{"formula": "amorphous HfO2 with 6.7 OH per 100 Å² of surface", "case": "(cyclopentadienyl)trimethoxohafnium adsorbed on a full inhibitor layer of acetic acid (bound by AcOH + OH* → C2H3O2* + H2O; 6.7 per nm²), less one molecule per cell,, lateral cell area: 1.19 nm²", "xc": "transition-state theory on r2SCAN+rVV10", "remark": "not checked against measurements; one patch of a glass that a learned potential made; with estimated vibrations", "molecular desorption activation energy from the local Arrhenius slope at 250 °C [eV]": 0.79, "log10 of the desorption prefactor of the molecularly adsorbed species in s⁻¹ at 250 °C": 18.3, "log10 of the rate coefficient for molecular desorption in s⁻¹ at 150 °C": 8.9, "log10 of the rate coefficient for molecular desorption in s⁻¹ at 250 °C": 10.7, "log10 of the rate coefficient for molecular desorption in s⁻¹ at 350 °C": 11.9}
{"formula": "bare Cu(111)", "case": "reaction TiI4 → TiI3* + I* at a full inhibitor layer of aniline (bound by aniline → C6H6N* + ½ H2; 5.4 per nm²), less one molecule per cell,, 1.48 nm² cell, gas at 10 Pa", "xc": "transition-state theory on optB88-vdW//r2SCAN+rVV10", "remark": "not checked against measurements; the product can fall back, so it assumes a further step that takes 1 s; with estimated vibrations", "log₁₀ of the net reaction rate per surface site (s⁻¹) at 250 °C, side reactions ignored": -9.6, "log₁₀ of the net reaction rate per surface site (s⁻¹) at 400 °C, side reactions ignored": -10.3, "log₁₀ of the net reaction rate per surface site (s⁻¹) at 550 °C, side reactions ignored": -10.8}
{"formula": "amorphous SiO2 with 4.1 OH per nm²", "case": "reaction O-H* + RuO4 → O-RuO3(OH)* at a full inhibitor layer of (dimethylamino)dimethyl(octyl)silane (bound by SiMe2(nOct)(NMe2) + H* → SiC10H23* + C2H7N; 2.8 per nm²), 1.45 nm² cell, gas at 10 Pa", "xc": "transition-state theory on rev-vdW-DF2//r2SCAN+rVV10", "remark": "not checked against measurements; an unconfirmed saddle; one patch of a glass that a learned potential made; the product can fall back, so it assumes a further step that takes 1 s; the slab has a lower form; with estimated vibrations", "log₁₀ of the net reaction rate per surface site (s⁻¹) at 150 °C, side reactions ignored": -30.4, "log₁₀ of the net reaction rate per surface site (s⁻¹) at 250 °C, side reactions ignored": -26.9, "log₁₀ of the net reaction rate per surface site (s⁻¹) at 350 °C, side reactions ignored": -24.5}
{"formula": "TiN(100) (clean surface)", "case": "GaCl3 adsorbed on a full inhibitor layer of aniline (bound by aniline → C6H6N* + ½ H2; 4.5 per nm²), lateral cell area: 1.78 nm²", "xc": "transition-state theory on optB88-vdW//r2SCAN+rVV10", "remark": "not checked against measurements; its electronic state is in doubt; with estimated vibrations", "molecular desorption activation energy from the local Arrhenius slope at 250 °C [eV]": 0.88, "log10 of the rate coefficient for molecular desorption in s⁻¹ at 150 °C": 6.9, "log10 of the rate coefficient for molecular desorption in s⁻¹ at 250 °C": 9.0, "log10 of the rate coefficient for molecular desorption in s⁻¹ at 350 °C": 10.3}
{"formula": "bare tungsten(110)", "case": "reaction [C4H9S]* + SiH3(NSi2H6) → NSi2H6* + [C4H9S]SiH3 at a full inhibitor layer of butanethiol (bound by BuSH → C4H9S* + ½ H2; 6.1 per nm²), less one molecule per cell,, 1.48 nm² supercell, gas pressure 10 Pa", "xc": "transition-state theory on r2SCAN+rVV10", "remark": "not checked against measurements; from a constrained structure, not a true saddle; other bonds change too; the reference layer relaxed to a lower form; the top may be a constrained point on the way into the layer; with estimated vibrations", "log₁₀ of the net reaction rate per surface site (s⁻¹) at 150 °C, side reactions ignored": -12.4, "log₁₀ of the net reaction rate per surface site (s⁻¹) at 250 °C, side reactions ignored": -10.1, "log₁₀ of the net reaction rate per surface site (s⁻¹) at 350 °C, side reactions ignored": -8.4}
{"formula": "bare ruthenium(0001)", "case": "reaction [C6H17N2Si]* + HfCp2Me2 → Me* + [C6H17N2Si]Hf(C5H5)2Me* (HfCp2Me2 = bis(cyclopentadienyl)dimethylhafnium) at a full inhibitor layer of bis(dimethylamino)dimethylsilane (bound by SiMe2(NMe2)2 → SiC6H17N2* + ½ H2; 1.9 per nm²), lateral cell area: 1.57 nm²", "xc": "r2SCAN+rVV10", "remark": "an unconfirmed saddle", "net Bader charge of the reacting Ru atom at the TS [e]": 0.02, "net Bader charge of the reacting N atom at the TS [e]": -1.42, "net Bader charge of the reacting Hf atom at the TS [e]": 2.15, "net Bader charge of the reacting C atom at the TS [e]": -0.41}
{"formula": "Si0.5Ge0.5(100) with OH on each dimer's Si and H on its Ge, on alternate sides of the row", "case": "reaction O-H* + Ru(tmm)(CO)3 → O-Ru(CO)3(tmm·H)* (Ru(tmm)(CO)3 = tricarbonyl(trimethylenemethane)ruthenium) at a full inhibitor layer of (dimethylamino)trimethylsilane (bound by SiMe3(NMe2) + H* → SiC3H9* + C2H7N; 3.3 per nm²), less one molecule per cell,, 1.22 nm² supercell, gas pressure 10 Pa", "xc": "transition-state theory on r2SCAN+rVV10", "remark": "not checked against measurements; one random arrangement of the alloy; the product can fall back, so it assumes a further step that takes 1 s; with estimated vibrations", "log₁₀ of the net reaction rate per surface site (s⁻¹) at 150 °C, side reactions ignored": -14.5, "log₁₀ of the net reaction rate per surface site (s⁻¹) at 250 °C, side reactions ignored": -14.4, "log₁₀ of the net reaction rate per surface site (s⁻¹) at 350 °C, side reactions ignored": -14.4}